DFT results

## SrCu2GeS4 (P3221)
DD-r²SCANH with spin-orbit coupling results
smallest vertical gap relative to the band gap Eg, both from DD-r2SCANH: 0.10 eV

## kesterite copper zinc germanium sulfide (I-4)
DD-r²SCANH with spin-orbit coupling results
smallest vertical gap relative to the band gap Eg, both from DD-r2SCANH: 0.00 eV

## AgZn2InS4 (I-42m)
DD-r²SCANH with spin-orbit coupling results
smallest vertical gap relative to the band gap Eg, both from DD-r2SCANH: 0.00 eV

## HfZrSeS5 (Pm)
DD-r²SCANH with spin-orbit coupling results
smallest vertical gap relative to the band gap Eg, both from DD-r2SCANH: 0.10 eV

## CdZn2S3 (Cmc21)
DD-r²SCANH with spin-orbit coupling results
smallest vertical gap relative to the band gap Eg, both from DD-r2SCANH: 0.00 eV

## KPaO3 (Pm-3m)
DD-r²SCANH with spin-orbit coupling results
smallest vertical gap relative to the band gap Eg, both from DD-r2SCANH: 0.53 eV

## ordered Mg0.25Cd0.25Zn0.5Te (I-42m)
DD-r²SCANH with spin-orbit coupling results
smallest vertical gap relative to the band gap Eg, both from DD-r2SCANH: 0.00 eV

## monoclinic gallium(III) selenide
DD-r²SCANH with spin-orbit coupling results
smallest vertical gap relative to the band gap Eg, both from DD-r2SCANH: 0.00 eV